DFT results

Task: estimate the LAK result for SbGaO3 [Pnma].
Answer: electron effective mass 1.00 m_e

Q: What does PBEsol+U give for rhombohedral GeMg$_{3}$O$_{4}$ [R-3m]?
A: The electron effective mass is 0.98 m_e.